First-principles data

crystal	space group	method	electron effective mass m* [m_0]
PdV$_2$CaO$_8$	P$\bar{3}$, #147	r2SCAN+D3(BJ)-ATM	2.60